At the HSE06//r²SCAN+rVV10 level, initially bare β-Si3N4(10-10), after replacing 2 N by 3 O at 0.8 places per nm² (1.32 nm² cell) (remark: a rebuilt layer, which a real surface needn't reach) shows a shift of the vacuum level from the unmodified surface (against the potential deep in the slab) of -0.47 eV.
According to r²SCAN+rVV10, Si0.5Ge0.5(100)(2×1) with one H on each dimer atom and 3.3 HCl per nm² adsorbed onto it (1.23 nm² surface cell) (remark: a rebuilt layer, which a real surface needn't reach; one random arrangement of the alloy; this method missed its lab check on level shifts) has a shift of the vacuum level from the unmodified surface (against the potential deep in the slab) of 0.45 eV.
At the RPBE//r²SCAN+rVV10 level, AlN(10-10), with one NH2 on each top Al and one H on each top N, after adsorbing 8.6 HF per nm² (0.93 nm² surface cell) (remark: a rebuilt layer, which a real surface needn't reach) shows a shift of the vacuum level from the unmodified surface (against the potential deep in the slab) of -0.19 eV.
At the r²SCAN+rVV10 level, fluorinated ZrO2(001) (monoclinic), 7.5 bridging F nm⁻², after adsorption of 5.6 HF nm⁻² (1.07 nm² surface cell) (remark: a rebuilt layer, which a real surface needn't reach) shows a shift of the vacuum level from the unmodified surface (against the potential deep in the slab) of -0.05 eV.